Simulation summary

With MACE-MPA-0 (machine-learned potential), we obtain for HfSiC2 (P3m1, no. 156) a formation energy of 0.29 eV/atom.
With DFT (r2SCAN), we obtain for Mn3NiN (P-4m2) (remark: doubtful: it includes the strain energy of another functional's geometry) a formation energy of -0.37 eV/atom.
Measurements on RuAl (Pm-3m) find a formation enthalpy of -120 kJ/mol. Calculations on CsCl-type ruthenium aluminide with DFT (PBE) (remark: doubtful: it includes the strain energy of another functional's geometry) yield a formation energy of -0.61 eV/atom.
With DFT (r2SCAN), we obtain for ordered CoGe0.5Si0.5 (P2_1, no. 4) a formation energy of -0.24 eV/atom.
Calculations on Ge2SbAlTe5 (P3m1, no. 156) with DFT (r2SCAN) (remark: doubtful: it includes the strain energy of another functional's geometry) yield a formation energy of -0.14 eV/atom.
Calculations on Fe3Co2Ni (P4/mmm, no. 123) with DFT (PBE) yield a formation energy of -0.02 eV/atom.
With rev-vdW-DF2, we obtain for GeSb2S4 (I-4m2) a formation energy of -0.28 eV/atom.
With DFT (PBE), we obtain for KPb2O6I (Fm-3m) a formation energy of -0.80 eV/atom.
Calculations on manganese niobate (P4_2/mnm, no. 136) with DFT (PBEsol) yield a formation energy of -2.49 eV/atom.
Calculations on ScGaAl6N8 (C2/m, no. 12) with DFT (PBE) (remark: doubtful: it includes the strain energy of another functional's geometry) yield a formation energy of -1.27 eV/atom.
With MACE-MPA-0 (machine-learned potential), we obtain for GePbCSn (P3m1, no. 156) a formation energy of 0.70 eV/atom.
With PBE+U, we obtain for KMnB3O6 (P-1) a formation energy of -2.68 eV/atom.
With PBE+D3(BJ), we obtain for CuHg4As3 (P-6m2, no. 187) (remark: doubtful: it includes the strain energy of another functional's geometry) a formation energy of 0.28 eV/atom.
Experiment gives BaCl2 (Pnma) a formation enthalpy of -860 kJ/mol (standard enthalpy, from Born-Haber cycle data). Calculations on barium chloride (P-3m1, no. 164) with optB88-vdW (remark: doubtful: it includes the strain energy of another functional's geometry) yield a formation energy of -2.70 eV/atom.
Calculations on Cr2MoO9 (Cmmm, no. 65) with DFT (PBEsol) yield a formation energy of -1.48 eV/atom.
Calculations on ZrSiC2 (P63mc) with DFT (PBEsol) yield a formation energy of 0.00 eV/atom.
Calculations on MnFe3Pt2Pd2 (Pmmm) with DFT (PBEsol) yield a formation energy of -0.05 eV/atom.
With DFT (PBE), we obtain for Hf2GeO6 (Immm, no. 71) a formation energy of -2.56 eV/atom.
Calculations on PbMn3Cr4O12 (Im-3, no. 204) with PBE+U yield a formation energy of -2.10 eV/atom.
Experimentally, Na2ZnO2 (phase not stated) has a formation enthalpy of -188 kcal/mol (298 K). With SevenNet-l3i5 (machine-learned potential), we obtain for Na2ZnO2 (P2_1/c, no. 14) a formation energy of -1.38 eV/atom.
With PW91, we obtain for NaMoSO (R3m, no. 160) (remark: doubtful: it includes the strain energy of another functional's geometry) a formation energy of -1.21 eV/atom.
With RPBE, we obtain for MnSnNSb (P3m1) (remark: doubtful: it includes the strain energy of another functional's geometry) a formation energy of 0.34 eV/atom.
With PET-OMAD-S (machine-learned potential), we obtain for Cs2AuPBr6 (P4/mmm, no. 123) a formation energy of -0.98 eV/atom.
With SevenNet-0 (machine-learned potential), we obtain for HfSnZr2O6S2 (Fmm2) (remark: doubtful: it relaxed to a cell whose proportions differ from the given one's by over 8%) a formation energy of -2.45 eV/atom.
Calculations on GeSi7 (Amm2) with PET-OMat-S (machine-learned potential) yield a formation energy of 0.01 eV/atom.
Calculations on Zr4In2CN (P-3m1, no. 164) with DFT (r2SCAN) (remark: doubtful: it includes the strain energy of another functional's geometry) yield a formation energy of -1.06 eV/atom.
Calculations on ordered Si0.75Ge0.25O2 (C2, no. 5) with DFT-LDA (remark: doubtful: it includes the strain energy of another functional's geometry) yield a formation energy of -2.72 eV/atom.
With DFT (PBE), we obtain for MgCd3Zn2O6 (P3m1, no. 156) a formation energy of -1.38 eV/atom.
With DFT (PBE), we obtain for ordered Ge0.3Si0.7 (Imm2, no. 44) a formation energy of 0.02 eV/atom.
With DFT (PBE), we obtain for GeBi2S2Te2 (I-4m2, no. 119) a formation energy of -0.08 eV/atom.
Calculations on LaBiIn2O6 (R32, no. 155) with DFT (PBEsol) yield a formation energy of -1.92 eV/atom.
With DFT (PBE), we obtain for NaBiSeTe (R3m, no. 160) a formation energy of -0.64 eV/atom.